Simulation summary

O6 Pb1 Sr1 Ti2 [P4/mmm], ε_biax = +2% in the (001) plane, all other strains zero by LDA → computed band gap 1.8 eV [measured: Pb0.5Sr0.5TiO3 (alloy): optical gap 3.55 eV (film)]
Co4 Ni1 Si10 [R-3m], shear strain of +1.5% between the [1-100] and [0001] directions by r2SCAN → computed band gap 0.0 eV
nitratine (NaNO3) by HSEsol → computed band gap 5.0 eV
zincblende GaSb by LDA (remark: doubtful: the gap is so narrow that the bands may be crossed or inverted) → computed band gap 0.1 eV [measured: band gap 0.68 eV (zinc-blende, direct)]
Ag4 P10 Pb1 [R3m] by HSEsol (remark: doubtful: the step to a band edge, which was taken from another method's bands, may not hold here) → computed band gap 0.5 eV
Al3 As1 P2 [Cm] by HSE06@PBE → computed band gap 2.2 eV
Ga1 In5 N6 [P3m1], (11-20) biaxial strain, ε = +1.5% by r2SCAN → computed band gap 0.0 eV
PbO, sheet by rSCAN → computed band gap 3.1 eV
Au1 C4 Rb4 Rh1 [P-3m1] by optB88-vdW → computed band gap 0.6 eV
O2 Pb1 Se1 Zr1 [P4mm] by PBE0@PBE → computed band gap 3.7 eV
C1 Cr1 Ti1 [P3m1], same cell size and shape as TiWC by optB88-vdW → computed band gap 0.0 eV
Ge1 O4 Si1 [Cmmm], [010] axis strained uniaxially by +3% by r2SCAN0 → computed band gap 6.1 eV